Simulation summary

| Crystal | System | Functional | Remark | Core-level Si 2p3/2 binding energy (from the vacuum level of the adsorbate-free surface, calibrated to one measured line) [eV] | Core-level Si 2p3/2 binding-energy shift (relative to the substrate's own line) [eV] |
|---|---|---|---|---|---|
| H-terminated Si(100)-(2×1) (one H per dimer atom) | surface Si atom (bonded to 2 Si, and to O and Cl of the adsorbate; 0.6 Å above the adsorbate-free surface's top heavy atom) beside intact adsorbed MoOCl4, coverage 0.85 per nm² | PBEsol ΔSCF on r2SCAN+rVV10 geometries | its lab check passed, but had no case like this; partly dissociated, with a bond stretched by over 18%; at best metastable, as a reacted form is lower; a bond of the surface opens | 105.68 | 1.69 |